Simulation summary

In₂CdSe₄ in Aem2, #39; PBE; total-energy difference E − E(ordered I4̄2m) 8.209 meV/atom